First-principles data

Formula  Symmetry  Functional  Result
Zr6RuGe2  P-62m  r2SCAN meta-GGA  4p-projected electron count per Ge site in the occupied bands 3.1; Ge 4p-band center vs. EF (occupied states) -2.65 eV
Ni4In  I4/m  r2SCAN meta-GGA  3d-projected electron count per Ni site in the occupied bands 8.9; Ni 3d-band center vs. EF (occupied states) -1.86 eV; 5s-projected electron count per In site in the occupied bands 1.3; In 5s-band center vs. EF (occupied states) -6.94 eV; 5p-projected electron count per In site in the occupied bands 2.6; In 5p-band center vs. EF (occupied states) -3.93 eV
RbLuBeF6  P21/m  r2SCAN meta-GGA  4p-projected electron count per Rb site in the occupied bands 5.9; band center ε_4p − E_VBM of occupied Rb states -6.85 eV; 5d-projected electron count per Lu site in the occupied bands 1.0; band center ε_5d − E_VBM of occupied Lu states -2.74 eV; 4f-projected electron count per Lu site in the occupied bands 14; band center ε_4f − E_VBM of occupied Lu states -0.26 eV
Ba3YRh2O9  P-3m1  r2SCAN meta-GGA  5p-projected electron count per Ba site in the occupied bands 5.9; Ba 5p-band center vs. EF (occupied states) -11.47 eV; 4d-projected electron count per Y site in the occupied bands 1.4; Y 4d-band center vs. EF (occupied states) -3.61 eV; 4d-projected electron count per Rh site in the occupied bands 6.8; Rh 4d-band center vs. EF (occupied states) -4.09 eV
Ba2AuIn7  P-4m2  r2SCAN meta-GGA  5p-projected electron count per In site in the occupied bands 2.3; In 5p-band center vs. EF (occupied states) -2.81 eV
Na2AgICl6  P1  r²SCAN+rVV10  4d-projected electron count per Ag site in the occupied bands 9.8; band center ε_4d − E_VBM of occupied Ag states -2.26 eV; 5p-projected electron count per I site in the occupied bands 4.0; 3p-projected electron count per Cl site in the occupied bands 5.5; band center ε_3p − E_VBM of occupied Cl states -2.70 eV
Na2KAsS4  I-42m  r²SCAN+rVV10  3p-projected electron count per K site in the occupied bands 6.0; band center ε_3p − E_VBM of occupied K states -12.66 eV; 4s-projected electron count per As site in the occupied bands 1.4; band center ε_4s − E_VBM of occupied As states -12.57 eV; 4p-projected electron count per As site in the occupied bands 2.7; 3p-projected electron count per S site in the occupied bands 4.9
C32H24N6O2  P-1  r²SCAN+rVV10  2p-projected electron count per N site in the occupied bands 3.6; band center ε_2p − E_VBM of occupied N states -3.09 eV
Al2Ga4Sr3  C2/m  r2SCAN meta-GGA  4s-projected electron count per Ga site in the occupied bands 1.2; Ga 4s-band center vs. EF (occupied states) -6.43 eV; 4p-projected electron count per Ga site in the occupied bands 2.6; Ga 4p-band center vs. EF (occupied states) -2.17 eV; 3p-projected electron count per Al site in the occupied bands 2.3; Al 3p-band center vs. EF (occupied states) -2.76 eV
Bi5VTi10  I422  r2SCAN meta-GGA  6p-projected electron count per Bi site in the occupied bands 3.8; Bi 6p-band center vs. EF (occupied states) -3.79 eV
Pr3AlN  Pm-3m  r²SCAN+rVV10  5d-projected electron count per Pr site in the occupied bands 1.9; Pr 5d-band center vs. EF (occupied states) -1.80 eV; 3p-projected electron count per Al site in the occupied bands 2.4; Al 3p-band center vs. EF (occupied states) -1.22 eV; 2p-projected electron count per N site in the occupied bands 4.0; N 2p-band center vs. EF (occupied states) -3.04 eV
Ga3AuPd4La2  P-4m2  r2SCAN meta-GGA  5d-projected electron count per La site in the occupied bands 2.0; La 5d-band center vs. EF (occupied states) -2.61 eV; 4f-projected electron count per La site in the occupied bands 0.2; La 4f-band center vs. EF (occupied states) -1.97 eV; 4d-projected electron count per Pd site in the occupied bands 9.3; Pd 4d-band center vs. EF (occupied states) -3.34 eV
trirutile cobalt(II) antimonate  -  r²SCAN+U  3d-projected electron count per Co site in the occupied bands 7.2; band center ε_3d − E_VBM of occupied Co states -2.24 eV; 5s-projected electron count per Sb site in the occupied bands 0.7; band center ε_5s − E_VBM of occupied Sb states -9.17 eV; 5p-projected electron count per Sb site in the occupied bands 1.1; band center ε_5p − E_VBM of occupied Sb states -5.73 eV
VCeOSe2  C2/m  r2SCAN meta-GGA  5d-projected electron count per Ce site in the occupied bands 1.4; Ce 5d-band center vs. EF (occupied states) -4.13 eV; 4f-projected electron count per Ce site in the occupied bands 1.1; Ce 4f-band center vs. EF (occupied states) -0.80 eV; 3d-projected electron count per V site in the occupied bands 3.5; V 3d-band center vs. EF (occupied states) -1.61 eV
OsKBr6  R-3m  r²SCAN+rVV10  3p-projected electron count per K site in the occupied bands 6.0; band center ε_3p − E_VBM of occupied K states -12.93 eV; 5d-projected electron count per Os site in the occupied bands 6.0; band center ε_5d − E_VBM of occupied Os states -3.74 eV; 4p-projected electron count per Br site in the occupied bands 5.3; band center ε_4p − E_VBM of occupied Br states -2.09 eV
CuTi4C2S  P-6m2  r2SCAN meta-GGA  3d-projected electron count per Ti site in the occupied bands 2.8; Ti 3d-band center vs. EF (occupied states) -2.72 eV; 3d-projected electron count per Cu site in the occupied bands 9.7; Cu 3d-band center vs. EF (occupied states) -3.14 eV; 2p-projected electron count per C site in the occupied bands 3.4; C 2p-band center vs. EF (occupied states) -3.58 eV
InAu2Mg4  R-3m  r2SCAN meta-GGA  5d-projected electron count per Au site in the occupied bands 9.8; Au 5d-band center vs. EF (occupied states) -5.28 eV; 5s-projected electron count per In site in the occupied bands 1.6; In 5s-band center vs. EF (occupied states) -6.06 eV; 5p-projected electron count per In site in the occupied bands 3.5; In 5p-band center vs. EF (occupied states) -3.08 eV
Ir3Co2Fe3  Pmmm  r2SCAN meta-GGA  3d-projected electron count per Fe site in the occupied bands 6.5; Fe 3d-band center vs. EF (occupied states) -3.63 eV; 3d-projected electron count per Co site in the occupied bands 7.7; Co 3d-band center vs. EF (occupied states) -2.88 eV; 5d-projected electron count per Ir site in the occupied bands 8.1; Ir 5d-band center vs. EF (occupied states) -3.56 eV
Fe2K4Cs2O5  C2/m  r²SCAN+U  5p-projected electron count per Cs site in the occupied bands 5.9; band center ε_5p − E_VBM of occupied Cs states -9.00 eV; 3p-projected electron count per K site in the occupied bands 5.9; band center ε_3p − E_VBM of occupied K states -13.39 eV; 3d-projected electron count per Fe site in the occupied bands 6.1; band center ε_3d − E_VBM of occupied Fe states -3.07 eV
C3H9Li2NO7S  P-1  r²SCAN+rVV10  2p-projected electron count per C site in the occupied bands 2.6; band center ε_2p − E_VBM of occupied C states -4.63 eV; 2p-projected electron count per O site in the occupied bands 4.9; band center ε_2p − E_VBM of occupied O states -2.56 eV; 2p-projected electron count per N site in the occupied bands 4.0; band center ε_2p − E_VBM of occupied N states -6.93 eV
Sr2Au4Ge3Bi  P-4m2  r2SCAN meta-GGA  5d-projected electron count per Au site in the occupied bands 9.7; Au 5d-band center vs. EF (occupied states) -4.92 eV; 4s-projected electron count per Ge site in the occupied bands 1.7; Ge 4s-band center vs. EF (occupied states) -8.41 eV; 4p-projected electron count per Ge site in the occupied bands 3.2; Ge 4p-band center vs. EF (occupied states) -3.11 eV
ordered Rb0.75K0.25Br  Pm-3m  r²SCAN+rVV10  4p-projected electron count per Rb site in the occupied bands 6.0; band center ε_4p − E_VBM of occupied Rb states -8.62 eV; 3p-projected electron count per K site in the occupied bands 6.0; band center ε_3p − E_VBM of occupied K states -11.71 eV; 4p-projected electron count per Br site in the occupied bands 5.8; band center ε_4p − E_VBM of occupied Br states -0.41 eV
GaK5I6  C2/m  r²SCAN+rVV10  3p-projected electron count per K site in the occupied bands 6.0; band center ε_3p − E_VBM of occupied K states -12.94 eV; 4s-projected electron count per Ga site in the occupied bands 2.0; band center ε_4s − E_VBM of occupied Ga states -3.07 eV; 4p-projected electron count per Ga site in the occupied bands 1.0; 5p-projected electron count per I site in the occupied bands 5.6
tetragonal spinel cupric chromite  -  r²SCAN+U  3d-projected electron count per Cu site in the occupied bands 9.3; band center ε_3d − E_VBM of occupied Cu states -2.16 eV; 3d-projected electron count per Cr site in the occupied bands 4.1; band center ε_3d − E_VBM of occupied Cr states -2.71 eV; 2p-projected electron count per O site in the occupied bands 5.0; band center ε_2p − E_VBM of occupied O states -4.30 eV
Al4Au3PdY2  P-4m2  r2SCAN meta-GGA  4d-projected electron count per Y site in the occupied bands 2.0; Y 4d-band center vs. EF (occupied states) -2.29 eV; 4d-projected electron count per Pd site in the occupied bands 9.4; Pd 4d-band center vs. EF (occupied states) -3.48 eV; 5d-projected electron count per Au site in the occupied bands 9.5; Au 5d-band center vs. EF (occupied states) -5.76 eV
V2CoBaNa2O8  P-3  r²SCAN+U  2p-projected electron count per O site in the occupied bands 5.0; band center ε_2p − E_VBM of occupied O states -2.77 eV
Zn2Cu9La  I41/amd  r2SCAN meta-GGA  5d-projected electron count per La site in the occupied bands 2.5; La 5d-band center vs. EF (occupied states) -2.65 eV; 4f-projected electron count per La site in the occupied bands 0.2; La 4f-band center vs. EF (occupied states) -2.26 eV; 3d-projected electron count per Cu site in the occupied bands 9.8; Cu 3d-band center vs. EF (occupied states) -3.11 eV
AlCu11La  C2/m  r2SCAN meta-GGA  5d-projected electron count per La site in the occupied bands 2.5; La 5d-band center vs. EF (occupied states) -2.96 eV; 4f-projected electron count per La site in the occupied bands 0.2; La 4f-band center vs. EF (occupied states) -2.33 eV; 3d-projected electron count per Cu site in the occupied bands 9.8; Cu 3d-band center vs. EF (occupied states) -3.19 eV
ZnRhHo  Pnma  r2SCAN meta-GGA  5d-projected electron count per Ho site in the occupied bands 2.2; Ho 5d-band center vs. EF (occupied states) -2.56 eV; 4d-projected electron count per Rh site in the occupied bands 8.6; Rh 4d-band center vs. EF (occupied states) -2.43 eV; 3d-projected electron count per Zn site in the occupied bands 9.9; Zn 3d-band center vs. EF (occupied states) -7.28 eV
BaZnZr2N4  Cmcm  r2SCAN meta-GGA  2p-projected electron count per N site in the occupied bands 4.4; band center ε_2p − E_VBM of occupied N states -2.40 eV
Sn3Ba2  Cmce  r2SCAN meta-GGA  5p-projected electron count per Ba site in the occupied bands 6.0; Ba 5p-band center vs. EF (occupied states) -14.01 eV; 5s-projected electron count per Sn site in the occupied bands 1.6; Sn 5s-band center vs. EF (occupied states) -6.97 eV; 5p-projected electron count per Sn site in the occupied bands 3.2; Sn 5p-band center vs. EF (occupied states) -2.08 eV
La2MgRh4P3  P-4m2  r2SCAN meta-GGA  3p-projected electron count per P site in the occupied bands 3.6; P 3p-band center vs. EF (occupied states) -4.51 eV